Within r2SCAN meta-GGA, the (10-10) surface of BaLaPd4Sn2 (space group P-6m2) (ending in half a plane of BaPd2 over LaPd2) is found to have a work function of 3.11 eV.

The (001) surface plane of Cu2Pd3Co (space group P4/mmm, no. 123) (outermost layer Pd, subsurface Co) was studied in r2SCAN meta-GGA, where its work function equals 4.71 eV.

The (10-12) surface of Zr4Al3C6 (space group P63/mmc) (ending in Al over Zr (out of 3 Zr), C (out of AlC2), Al, C (out of 4 C), AlC (out of AlC2), Zr (out of 3 Zr), C, half a plane of C, Zr, Al, 2 Zr (out of 3 Zr), C (out of AlC2), Al, 3 C (out of 4 C), AlC (out of AlC2), 2 Zr (out of 3 Zr) and C) was studied in r2SCAN meta-GGA, where its work function equals 3.69 eV.

The (10-10) surface plane of Ag3F4 (space group P6_3/m, no. 176) (outermost layer Ag, subsurface F) was studied in r2SCAN meta-GGA, where its work function equals 5.59 eV.

Within r2SCAN meta-GGA, the (100) surface plane of orthorhombic Ni2Si (outermost layer Ni, subsurface Ni and Si) is found to have a work function of 4.83 eV. Experiment gives Ni2Si (Pnma) a work function of 4.94 eV.

Within r2SCAN meta-GGA, the (110) surface plane of cubic Laves phase Co2Zr (outermost layer ZrCo, subsurface Co) is found to have a work function of 3.66 eV.

Within r2SCAN meta-GGA, the (011) surface plane of Sn3Ni4Sb (space group Pmm2, no. 25) (outermost layer Sn, subsurface 2 Ni, Sn and Sb) is found to have a work function of 4.53 eV.

The (110) surface plane of Ta4N5 (space group I4/m, no. 87) (outermost layer TaN, subsurface TaN) was studied in r2SCAN meta-GGA, where its work function equals 3.25 eV.

Within r2SCAN meta-GGA, the (001) surface plane of Mn2Cu3Sr4O4S4 (space group Ibam, no. 72) (outermost layer a half-occupied layer of Cu, subsurface 2 S) is found to have a work function of 4.66 eV.

Within r2SCAN meta-GGA, the (112) surface plane of stannite SnCoCu2Se4 (outermost layer 0.5 Se (out of 3 Se), subsurface Cu2CoSn) is found to have a work function of 4.79 eV.

Within r2SCAN+rVV10, the (211) surface of Pa3Sb4 (space group I-43d) (ending in Sb over Pa) is found to have a work function of 4.18 eV.

The (021) surface of MnCo6Al5 (space group Cmmm) (ending in Al over Co, Al, Co, Al, Co and Mn) was studied in r2SCAN meta-GGA, where its work function equals 4.31 eV.

Within r2SCAN meta-GGA, the (010) surface plane of Ni3Lu2B6 (space group Cmmm, no. 65) (outermost layer Lu, subsurface Lu) is found to have a work function of 2.89 eV.

The (001) surface plane of Si2BAs (space group I-42d, no. 122) (outermost layer BAs, subsurface 2 Si) was studied in r2SCAN meta-GGA, where its work function equals 5.26 eV.

Within r2SCAN meta-GGA, the (001) surface plane of Ni2UGe2 (space group I4/mmm, no. 139) (outermost layer a half-occupied layer of U, subsurface Ge) is found to have a work function of 2.91 eV.

Within r2SCAN meta-GGA, the (001) surface plane of AlPr2Ge6 (space group C2/m, no. 12) (outermost layer 4 Ge, subsurface Al) is found to have a work function of 4.90 eV.